Computed values

Ag1 P3 Se6 (space group C2) | r2SCAN+rVV10 and r2SCAN | maximum longitudinal piezoelectric stress coefficient: 2.28 C/m² | longitudinal piezoelectric d constant maximised over direction: 79.5 pC/N | maximum shear piezoelectric charge constant: 130 pC/N | magnitude of the piezoelectric charge constant under hydrostatic pressure: 41.5 pC/N | maximum g$_{33}$ over all directions: 170 mV m/N | maximum k_t²: 31.5 %
moly disulfide (space group P$\bar{6}$m2), CB electrons | r2SCAN + SOC | thermopower at room temperature for a doping level of 1e+18 cm⁻³: -620 μV K⁻¹ | thermopower at room temperature for a doping level of 1e+19 cm⁻³: -422 μV K⁻¹ | thermopower at room temperature for a doping level of 1e+20 cm⁻³: -228 μV K⁻¹ | thermopower at room temperature for a doping level of 1e+21 cm⁻³: -81 μV K⁻¹